{"compound": "tetragonal Al8 Cu1 Ti2", "space_group": "P4/mmm, no. 123", "method": "PBEsol", "bulk modulus [GPa]": 109}